ordered Cd0.25Zn0.75Se0.25Te0.75 in No. 38; PBEsol (remark: doubtful); static dielectric constant: 12
TiAgAl2 in No. 187; WC; theoretical band gap: 0.0 eV
KSr2InBr6 in R3; r2SCAN (remark: without LO-TO splitting); highest Γ-point phonon frequency: 149 cm^-1
MgCuO2 in No. 67, ε_[010] = +1.5%, uniaxial; mBEEF; density of states N(E) averaged over approximately EF ± 0.2 eV: 0.258 states/eV per atom
VMoPd in No. 129; r2SCAN; density of states N(E) averaged over approximately EF ± 0.2 eV: 0.868 states/eV per atom
NbMo5Pt2 in No. 115; PET-OMat-S (machine-learned potential); G_VRH: 75.28 GPa; modulus of elasticity (Hill average): 204.4 GPa; elastic stiffness c11: 394.6 GPa; elastic stiffness c12: 166.0 GPa; elastic stiffness c13: 157.6 GPa; elastic stiffness c33: 400.1 GPa
ZrPtGeSi in No. 31; r2SCAN; E_form: -0.6 eV atom⁻¹
Zr2CAs in R3m, on the lattice of Ti2CAs; r2SCAN; in-plane ρλ product: 11.10 10⁻¹⁶ Ω m²; product of resistivity and electron mean free path along the c direction: 7.907 10⁻¹⁶ Ω m²